DFT results

We ran hybrid DFT (HSE06) on InAlS3 (space group #169) and found that its heat of formation is -0.96 eV atom⁻¹.
We ran r2SCANh on K6FeW2O12 (space group #12) and found that its heat of formation is -2.04 eV atom⁻¹.
We ran r2SCAN+rVV10 on Li3TaSe4 (space group #15) and found that its heat of formation is -1.18 eV atom⁻¹.
We ran DFT (r2SCAN) on LiAlN (space group #164) and found that its heat of formation is -0.88 eV atom⁻¹.
When Ba3PbO (space group #74) is calculated with r2SCAN+rVV10, the heat of formation is -1.65 eV atom⁻¹.
We ran DFT (r2SCAN) on GdHf7O15F (space group #1) and found that its heat of formation is -3.80 eV atom⁻¹.
When Ni4B3 (space group #15) is calculated with DFT (r2SCAN), the heat of formation is -0.28 eV atom⁻¹. Measurements on Ni4B3 (orthorhombic, Pnma) find a formation enthalpy of -179.1 kJ/mol, or -0.2652 eV/atom (298 K).
We ran hybrid DFT (HSE06) on LaHfTaO6 (space group #19) and found that its heat of formation is -3.45 eV atom⁻¹.
We ran DFT (r2SCAN) on AcMgSi (space group P4/nmm) and found that its heat of formation is -0.50 eV atom⁻¹.
We ran DFT (r2SCAN) on Ta9Nb2Tl (space group #129) (spin-unpolarized) and found that its heat of formation is 0.05 eV atom⁻¹.
We ran HSE06+D3 on YBiO4 (space group #15) and found that its heat of formation is -2.12 eV atom⁻¹.
We ran DFT (r2SCAN) on Al2(TeO3)3 (space group P63/m) and found that its heat of formation is -1.87 eV atom⁻¹.
We ran DFT (PBEsol) on ScTaW2C4 (space group P63mc) and found that its heat of formation is -0.46 eV atom⁻¹.
We ran r2SCANh on SrCu2Si2 (space group #139) and found that its heat of formation is -0.36 eV atom⁻¹.
We ran DFT (r2SCAN) on LaPr3Ga4O12 (space group #6) and found that its heat of formation is -2.92 eV atom⁻¹.
We ran DFT (r2SCAN) on CeCoGe2 (space group #63) and found that its heat of formation is -0.63 eV atom⁻¹.
When ordered Zr0.125Ti0.875O2 (space group #12) is calculated with DFT (r2SCAN), the heat of formation is -3.36 eV atom⁻¹.
When ZnRhO3 (space group #148) is calculated with DFT (r2SCAN), the heat of formation is -1.12 eV atom⁻¹.
When Na3ScGe2Se6 (space group #163) is calculated with r2SCAN+rVV10, the heat of formation is -1.12 eV atom⁻¹.
When YCo2B2 (space group #139) is calculated with DFT (r2SCAN), the heat of formation is -0.53 eV atom⁻¹.
When MgGeO3 (space group #161) is calculated with r2SCAN+rVV10, the heat of formation is -2.35 eV atom⁻¹. In the lab, MgGeO3 (phase not stated) shows a formation enthalpy of -1208.3 kJ/mol (298 K).
When MgBeB8 (space group Pmn21) is calculated with DFT (r2SCAN), the heat of formation is 0.02 eV atom⁻¹.
When LiTaO2 (space group #160) is calculated with DFT (PBEsol), the heat of formation is -2.44 eV atom⁻¹.
When Ba3SnS (space group #62) is calculated with r2SCAN+rVV10, the heat of formation is -1.41 eV atom⁻¹.
When W24N47F (space group #5) is calculated with r2SCANh, the heat of formation is -0.27 eV atom⁻¹.
When Li2Ni5H3 (space group #139) is calculated with DFT (r2SCAN), the heat of formation is -0.09 eV atom⁻¹.
When Co6Ni5Te2 (space group #99) is calculated with DFT (r2SCAN), the heat of formation is -0.01 eV atom⁻¹.
When Nb3ReAu2 (space group #10) is calculated with DFT (r2SCAN), the heat of formation is -0.18 eV atom⁻¹.
We ran r2SCAN+rVV10 on K3AgTe (space group R3c) and found that its heat of formation is -0.51 eV atom⁻¹.
We ran r2SCAN+rVV10 on K2Sc4SnS8 (space group C2/m) and found that its heat of formation is -1.88 eV atom⁻¹.
We ran r2SCAN+rVV10 on Ba4Ir6O19 (space group I23) and found that its heat of formation is -1.61 eV atom⁻¹.
When Be3WN4 (space group #186) is calculated with DFT (r2SCAN), the heat of formation is -0.98 eV atom⁻¹.